DFT results

zinc-blende cadmium telluride, Pb replacing Cd (Pb(Cd)), charge state +2 by r2SCAN → average partial charge from Bader analysis of 4 tellurium atoms 2.9 Å away from the defect center -0.48 e, average partial charge from Bader analysis of 11 cadmium atoms 4.7 Å away from the defect center 0.59 e